{"formula": "tetragonal Cu1 Pt9 Zn2", "sg": "P4/mmm", "case": "point defect Ga_Zn, 1 in 8", "xc": "hybrid DFT (HSE06)", "electronic density of states near the Fermi level (within about 0.4 eV) [states/eV per atom]": 0.607}
{"formula": "tetragonal Al5 V4", "sg": "I4/mmm", "xc": "vdW-DF2", "electronic density of states near the Fermi level (within about 0.4 eV) [states/eV per atom]": 0.795}